- W vacancy near the interface of amorphous HfO₂ on monolayer WS₂, z = 3.1 Å into the ML WS₂ from interface 2, site with 6 S nearest neighbours: TASK (remark: one site in one model; one charge is only metastable; the carrier is trapped on other atoms nearby; not converged with the cell's size; the same calculation in HSE06 missed its lab check) transition level above valence band of monolayer WS2 (-3/-4) 2.51 eV